Calculated properties

[DFT-HSE06] SbICl8 (space group Cm): calculated band gap = 2.65 eV
[HSEsol] Bi1 Hf2 O6 Rb1 (space group #8): net magnetization = 0.00 μ_B/atom